MACE-MPA-0 (machine-learned potential) gives a (11-20)-oriented CuPt-type InAlP2 surface (thickness t = 6.1 Å) a surface energy per unit area of 0.68 J/m2.
DFT-HSE06 predicts that the neutral V_S defect in a sheet of Ga2SeS (calculated in a cell of 36 atoms) (remark: doubtful: the k-mesh, or the interpolation on it, may be too coarse) has an E_vac − E_CBM of 4.63 eV.
Measurements on undoped AgInO2 (α, delafossite, R-3m) find a band gap of 1.9 eV. HSE06+D3(BJ) predicts that Mg substituting for In in delafossite AgInO2 (R-3m) (14.3% Mg) has a computed max. energy gap near EF of 1.657 eV, a computed highest occupied to lowest unoccupied eigenvalue gap of 0.000 eV, a M_tot per cell of 0.987 Bohr magnetons and a maximum spin magnetic moment on a single atom of 0.102 Bohr magnetons.
DFT-PBEsol predicts that a (010)-oriented InSc2BN4 surface (Cm, #8) (thickness t = 5.2 Å) (remark: doubtful: the cells may differ in a second way, such as a distortion that only some of them made, so their differences needn't come from the stated change) has a surface energy per unit area of 1.07 J/m2.
HSE06+D3(BJ) gives the neutral O_i defect in In5As4Sb (Cm, #8) (calculated in a cell of 30 atoms) (remark: doubtful: the step to a band edge, which was taken from another method's bands, may not hold here) a computed highest occupied to lowest unoccupied eigenvalue gap of 0.000 eV.
HSE06@PBE gives scheelite CaWO4 a computed band gap Eg of 5.96 eV.
DFT-r2SCAN gives CoZn3O4 (Pm, #6) a maximum spin magnetic moment on a single atom of 2.367 Bohr magnetons.
DFT-PBEsol predicts that HfMoCN (P3m1, #156) has an a-axis length of 2.970 Å, a cell length c of 5.731 Å, a theoretical density of 11.40 g/cm3, an average nearest-neighbor distance of 2.197 Å and a closest atom–atom distance of 2.157 Å.